Calculated properties

Calculations on Pca2₁ Hf0.5Zr0.5O2 with 6.25% Gd on cation sites, compensated by vacancies on 1.56% of O sites ((001) thin film under +1% epitaxial strain, equal biaxial, one Hf15Zr15Gd2O63 SQS supercell, single-domain, Cartesian 1 along the longest lattice vector of the polar cell, 3 along +P with fluorite as the zero of polarization) with r2SCAN meta-GGA (remark: not checked against measurements) yield a clamped-film piezoelectric coefficient d33,f along the film normal of -4.59 pm/V.
With r2SCAN meta-GGA, we obtain for a Zn atom (neighbours O at 1.87, 1.90, 1.96 and 2.12 Å; H at 1.79 Å; nearest metal In at 3.06 Å; 1.79 Å from the defect) at interstitial H (charge 0; as H on metal; nearest metals Zn at 1.8 Å, In at 2.1 Å, In at 2.7 Å, Ga at 3.2 Å and In at 3.5 Å) in InGaZnO4 (amorphous, quench rate = 270 K/ps) (remark: a learned potential made the glass; the structure isn't a minimum in HSE06; the isotropic part lacks core polarization; this form is never the stable one in HSE06) an isotropic value of the ⁶⁷Zn hyperfine A tensor of -59.0 MHz, a zinc-67 principal hyperfine parameter A of smallest magnitude of -44.0 MHz, an intermediate-magnitude principal value of the ⁶⁷Zn hyperfine tensor of -54.5 MHz and a largest-magnitude ⁶⁷Zn A-tensor principal component of -78.6 MHz.
Calculations on O bound to the Pd vacancy in dipalladium silicide (Pd2Si) (space group No. 189) (energetically most favorable Pd site) with RPBE on rescaled r²SCAN geometries (remark: not checked against measurements; the whole cell distorts, so it may depend much on the cell's size) yield a base-10 logarithm of the number of vacancies per host atom needed to bind half of the oxygen atoms at 100 °C of -14.3, a base-10 logarithm of the number of vacancies per host atom needed to bind half of the oxygen atoms at 400 °C of -7.8 and a base-10 logarithm of the number of vacancies per host atom needed to bind half of the oxygen atoms at 800 °C of -4.8.
With B3LYP-D4/C-PCM with no outer waters, we obtain for [Hf(C4H3O6)(OH)2(H2O)]⁻(aq) (distorted octahedral, singlet, ligand bound by 1 alcohol O and 2 carboxyl O, protonated at alcohol O; ligand, in any protonation state: L-tartrate) a bond length from Hf to the ligand's alcohol O of 2.038 Å, a shortest Hf–O(carboxyl) bond length of 2.209 angstrom, a Hf–O(ligand carboxyl) bond length (max.) of 2.236 angstrom, a d(Hf–OH) of 2.008 angstrom and a bond length R(Hf–OH₂) of 2.264 angstrom.
Calculations on atomic bromine on clean p(2×2)-reconstructed Si(100) with asymmetric dimers (coverage of 0.85 nm⁻²) with r²SCAN+rVV10 (remark: this method missed its lab check) yield an electronic adsorption energy ΔE_ads, exothermic negative of -3.55 eV and an energy of adsorption from half an isolated Br2 molecule of -2.38 eV.
With transition-state theory on ωB97M-V//r²SCAN+rVV10, we obtain for W(CO)6 adsorbed on a full inhibitor layer of (dimethylamino)trimethylsilane (bound by SiMe3(NMe2) + H* → SiC3H9* + C2H7N; 2.8 per nm²), less one molecule per cell, on amorphous SiO2 with 4.1 OH per nm² (1.45 nm² cell, gas at 10 Pa) (remark: not checked against measurements; one patch of a glass that a learned potential made; the slab has a lower form; with estimated vibrations) a lg θeq for molecular adsorption at 250 °C, with no reactions considered of -7.1.
Calculations on a W_In center in ordered In0.75Al0.25As (space group No. 215) (alloy with ordered site occupancies) with r²SCAN+rVV10 yield a shortest W–As separation, defect charge +2 of 2.44 angstrom, a Δr(W) from the lattice site, q = +2 of 0.01 angstrom, a shortest W–As separation, defect charge +1 of 2.47 angstrom and a Δr(W) from the lattice site, q = +1 of 0.01 angstrom.
Calculations on an O atom (neighbours Ga at 1.87 Å (which has 3 O), Ga at 1.87 Å (4 O), Ga at 1.94 Å (5 O); 2.42 Å from the defect) at an O vacancy (charge 0; the missing O was bonded to 3 Ga; nearest metals Ga at 1.3 Å, Ga at 1.7 Å, Ga at 3.0 Å, Ga at 3.2 Å and Ga at 3.3 Å) in amorphous Ga2O3 (a-Ga2O3) with LAK with a full core hole on r²SCAN geometries (remark: such values missed their lab check; a learned potential made the glass; includes a lasting rearrangement of the glass) yield a shift in the O K-edge absorption threshold with respect to the same atom without the defect of -0.06 eV and an O K-edge XAS spectral centroid relative to that of the same atom in the absence of the defect of -0.28 eV.